Simulation summary

RPBE//rev-vdW-DF2 run on splitting of surface-bound MoO2Cl2 into adsorbed MoOCl2 and one oxygen adatom on the silicon-terminated (110) face of Mo3Si precovered with 17.7 molybdenum atoms per square nanometer, 1.35 nm² cell (remark: an adsorbed state may be short-lived; it may split as it lands; the barrier may be far too high, as the path may not begin at the reactant's lowest pose) finished: barrier height from the adsorbed reactant to the transition state = 0.64 eV
LAK with a full core hole on r2SCAN geometries run on amorphous InGaZnO_x (In/Ga/Zn molar ratio 2/3/1), O atom (neighbours Ga at 1.92 Å (which has 5 O), In at 2.13 Å (6 O), In at 2.19 Å (6 O), Zn at 2.36 Å (5 O)), defect-free, quenched sample 5, rearranged to a lower form, 1 eV broadening, energy scale calibrated to ZnO's measured peak (remark: such values missed their lab check; a learned potential made the glass) finished: onset energy of the oxygen K-edge NEXAFS spectrum at the 0.25 Mb level = 531.63 eV, centroid energy of the O K-edge absorption spectrum between 528 and 548 eV = 538.44 eV, energy of the 1st of 4 peaks in the oxygen K-edge X-ray absorption spectrum = 533.6 eV, energy position of oxygen K-edge XANES peak 2 of 4 = 538.4 eV, O K-edge absorption peak energy (3rd of 4 peaks) = 541.1 eV, position of the 4th of 4 absorption peaks at the O K edge = 545.7 eV
HSE06 run on H_i near the interfaces of the HfO2/SiO2/Si(110) stack, 1.2 Å into the Si from interface 1, the upper (110) face of Si against SiO2, bonded to 1 O at charge +1, bonded to 1 Si at charge -1 (remark: one site in one model; this method missed its lab check) finished: a_iso (29Si, atom with the most spin, q = 0) = -250.5 MHz
rev-vdW-DF2 run on reaction HI* → H* + I* on Ir(111) precovered with 2.5 Me-amd per nm², 1.61 nm² cell, Me-amd: N,N'-dimethylacetamidinate (remark: this method missed its lab check on clean surfaces' barriers; the saddle is mainly another motion than the bond's breaking) finished: barrier height from the adsorbed reactant to the transition state = 0.25 eV, reverse barrier referenced to the products adsorbed separately = 1.97 eV
optB86b-vdW on r2SCAN geometries run on Ta5N6 [P6_3/mcm], interstitial Ir (remark: not checked against measurements) finished: E_sol(Ir) vs. bulk Ir = 5.42 eV
r2SCAN+rVV10//rev-vdW-DF2 run on reaction 3 Zr(CH3)2Cp2(g) + 2 SiCl4(g) → ZrSi2(s) + 2 ZrCl4(g) + 6 C2H4(g) + 12 C2H2(g) (remark: this method missed its lab check, putting depositions too far uphill) finished: ΔE_rxn (electronic) = 30.79 eV, reaction Gibbs energy at 200 °C with all gaseous species at partial pressures of 1 bar = 17.63 eV, reaction Gibbs energy at 300 °C with all gaseous species at partial pressures of 1 bar = 15.15 eV, reaction Gibbs energy at 400 °C with all gaseous species at partial pressures of 1 bar = 12.67 eV
transition-state theory with Eckart tunneling on ωB97M-V//ωB97X-D3(BJ) run on vapor-phase HBr addition to WO2Cl2 producing WO(OH)BrCl2 (remark: not checked against measurements; part of the path wasn't followed, so the barrier may be higher; may be far slower at low pressure) finished: log10 of the high-pressure-limit rate constant (cm³ molecule⁻¹ s⁻¹) at 100 °C = -18.8, log10 of the high-pressure-limit rate constant (cm³ molecule⁻¹ s⁻¹) at 200 °C = -17.7, log10 of the high-pressure-limit rate constant (cm³ molecule⁻¹ s⁻¹) at 300 °C = -17.0, log10 of the high-pressure-limit rate constant (cm³ molecule⁻¹ s⁻¹) at 400 °C = -16.4
r2SCAN on HSE06 geometries run on wurtzite GaN [P63mc], Cd on Ga's site next to In on Ga's site, charge 0, spin 1/2, about Cs symmetry, nucleus: Cd with 4 N at 2.14 to 2.25 Å, part of the defect, 2.25 Å from the atom with the most spin finished: site spin magnetisation (Voronoi-cell integration) = 0.039 electrons
HSE06 on r2SCAN geometries run on glassy InGaZnO4, Zn atom (bonded to 4 O; 3.67 Å from the defect) at an O vacancy holding one H (charge -1; as H on metal; the missing O was bonded to 2 Ga and 1 Zn; nearest metals Ga at 1.5 Å, Ga at 1.5 Å, Zn at 2.0 Å, Zn at 3.8 Å and In at 3.8 Å) (remark: such values missed their lab check; a learned potential made the glass; metals trap two of the electrons, and in HSE06 such forms are almost never as stable as charge +1) finished: ⁶⁷Zn quadrupole coupling constant (C_Q) = 30.8 MHz
r2SCAN with a full core hole run on a-InZnO (In:Zn = 1:5), O atom (neighbours Zn at 1.91 Å (which has 4 O), Zn at 1.96 Å (4 O), Zn at 2.01 Å (4 O), Zn at 2.24 Å (4 O)), defect-free, quenched sample 4, 1 eV broadening, energy scale calibrated to ZnO's measured peak (remark: such values missed their lab check; a learned potential made the glass) finished: onset energy of the oxygen K-edge NEXAFS spectrum at the 0.25 Mb level = 531.67 eV, centroid energy of the O K-edge absorption spectrum between 528 and 548 eV = 538.42 eV, energy of the 1st of 3 peaks in the oxygen K-edge X-ray absorption spectrum = 534.8 eV, energy position of oxygen K-edge XANES peak 2 of 3 = 543.4 eV, O K-edge absorption peak energy (3rd of 3 peaks) = 547.2 eV
PBE0-D3(BJ)//ωB97X-D3(BJ) run on product complex of the gas-phase abstraction Sc(N(CH3)2)3 + NH2 → Sc(CH3NCH2)(N(CH3)2)2 + NH3, doublet (remark: not checked against measurements) finished: enthalpy at 298 K with respect to the infinitely separated reactants = -196.9 kJ mol⁻¹
ωB97M-V//ωB97X-D3(BJ) run on electron-impact fragmentation of Cr(CO)4(PF3) gas into the positive ion Cr(CO)4⁺ and the negative ion PF3⁻ (remark: not checked against measurements; far from the other functionals; a ground state's spin is unsure) finished: thermochemical reaction threshold ΔE(0 K) = 8.11 eV